DFT results

TASK run on Ag8As in I4/mmm finished: DOS within ~0.2 eV of EF = 0.255 states/eV per atom
optB88-vdW run on In2Ga2BAs5 in I-4m2, (100) surface, 4.0 Å film finished: calculated Eg^dir = 0.568 eV
HSE06 run on Al2 As2 Ga1 P1(100) surface in Immm, #71, 7.2 Å thick layer finished: calculated E_gap = 0.00 eV
GGA-PBEsol run on Cd1 Ce1 Cs1 Se3 in Cmcm, #63, phosphorus at the selenium position (4-fold site), 1-in-18 replacement finished: unit cell dimension a = 4.348 angstrom, b-axis lattice constant = 15.73 angstrom, c = 11.18 angstrom, average of the 4 shortest interatomic distances from the doping site = 2.697 angstrom, ΔV/V (per-atom volumes) = -1.339 %